First-principles data

Calculations on Cu2GeSeS2 [No. 9] with r²SCAN+rVV10 yield a shear elastic modulus of 34 GPa and a modulus of elasticity in tension of 90 GPa.
With a hydrogen-like model (on r²SCAN+rVV10's band mass), we obtain for the Ag self-interstitial (Ag_i) in InMg2AgSe4 [No. 8] (remark: a hydrogen-like estimate) a donor level below the CBM of 0.03 eV and a distance of the deepest charge transition level from the closer band edge of 0.03 eV.
With HSE06+D3, we obtain for BiGeTe3 [No. 148] a formation enthalpy of -0.17 eV/atom.
With DFT-r2SCAN, we obtain for GaInMg3O6 [No. 160] a theoretical density of 4.55 g/cm³, an energy above the lowest-energy combination of other phases of 52 meV/atom and an atomization energy per atom of 4.97 eV/atom.
Calculations on the (2 0 -1) surface plane of Al6CoFe5 [No. 10] with DFT-r2SCAN yield an electron work function of 4.64 eV.
With r²SCAN+U, we obtain for TiZr7Fe8Ca12Si4O48 [No. 2] (gap: own, wavelength: 589, thickness: 500) a calculated optical absorption edge minus bandgap of 0.10 eV, a calculated Kane energy E_P of the lowest direct interband transition of 0.02 eV, a refractive index at a wavelength of 589 nm of 2.09 and a Δn at 589 nm of 0.023.
Calculations on the (10-14) surface of KDyTe2 [R-3m] (atoms: as cut) with r²SCAN+rVV10 (remark: 4f levels left out) yield a semi-local DFT ionization potential (IP) of 4.48 eV and an EA (semi-local DFT) of 2.93 eV.
Calculations on Zr8V15SbO56 [R3] with DFT-HSE06 yield a calculated band gap of 4.07 eV.
With DFT-r2SCAN, we obtain for Al8FeBe7Si8N24 [No. 1] a formation enthalpy of -1.37 eV/atom.
With DFT-r2SCAN, we obtain for HfNb3C4 [Pm-3m] a theoretical density of 9.09 g/cm³, an energy above the lowest-energy combination of other phases of 13 meV/atom, an atomization energy per atom of 7.76 eV/atom and a DOS(E_F) of 0.31 per eV per atom.
Calculations on MoCrO4 [No. 65] with DFT-r2SCAN yield a formation enthalpy of -2.25 eV/atom.
Calculations on NeEr9Ni18Al27 [No. 191] (ISPIN = 1) with DFT-r2SCAN yield a theoretical density of 6.55 g/cm³ and a DOS(E_F) of 0.318 per eV per atom.